Computed values

crystal & space group & method & result \\
\hline
In$_2$HfCl$_6$ & P2$_1$/c & r²SCAN+rVV10 & shear modulus G 6 GPa; elastic modulus 15 GPa \\
Cu$_3$Ti$_2$F$_{14}$ & P-1 & r²SCAN+U & crystallographic density D$_x$ 2.99 g/cm^3 \\
FeCrVO$_7$ & P-1 & r²SCAN+U & largest site-resolved magnetic moment 3.98 μB; magnetic polarization J 0.00 T; energy gain of the FM state over the most stable alternative spin configuration -5 meV per magnetic atom \\
K$_3$TlO$_3$ & P2$_1$/c & r2SCAN & crystallographic density D$_x$ 4.28 g/cm^3; cohesive energy (E$_{coh}$) 3.10 eV per atom \\